At the DFT (PBE) level, Hf3Zr2N5 [R-3m] (-3% uniaxial strain along [010]) shows a unit-cell edge length a of 3.216 Å, a cell parameter along the c axis of 39.91 Å, a mass per unit volume of 11.19 g/cc, an average distance from each atom to its closest neighbor of 2.249 Å, a shortest Hf–X distance (X in the first shell) of 2.229 Å and a distance from hafnium to the furthest atom in its first coordination sphere of 2.282 Å.
At the DFT (PBE) level, Na3Ca3NiAs4 [P63mc] shows a unit-cell edge length a of 9.353 Å and a cell parameter along the c axis of 7.073 Å.